Simulation summary

1. KAtF2 in R-3m: r2SCAN ΔEf -2.01 eV per atom
2. trigonal potassium sodium tin bromide KNaSnBr₆ in P3̄1c, trigonal: r2SCAN+rVV10 ΔEf -1.25 eV per atom
3. tetragonal lead hydride PbH₂ in P4/nmm, tetragonal: r2SCAN+rVV10 ΔEf 0.07 eV per atom
4. monoclinic lead manganese tin chloride Pb₂MnSnCl₈ in P2/m, monoclinic: r2SCAN+U+rVV10 ΔEf -1.32 eV per atom
5. orthorhombic yttrium palladium germanide YPdGe in Imm2, orthorhombic: r2SCAN ΔEf -1.05 eV per atom
6. Ce4TiO4Se4 in C2/m: r2SCAN ΔEf -2.93 eV per atom
7. Rb2Cu(SO4)2·6H2O in P21/c: r2SCAN ΔEf -1.32 eV per atom
8. monoclinic Fe₃(P₂O₇)₂ in P2₁/c, monoclinic: r2SCAN+U ΔEf -2.23 eV per atom
9. monoclinic silver scandium selenide Ag₅ScSe₄ in C2/m, monoclinic: r2SCAN ΔEf -0.53 eV per atom
10. KTaF6 in P42/mcm: r2SCAN ΔEf -3.51 eV per atom
11. orthorhombic lanthanum manganese germanide La₂MnGe₄ in Amm2, orthorhombic: r2SCAN ΔEf -0.68 eV per atom
12. rhombohedral thallium neptunium zirconium sulfide Tl₃Np₃ZrS₈ in R3̄m, rhombohedral: r2SCAN+rVV10 ΔEf -1.55 eV per atom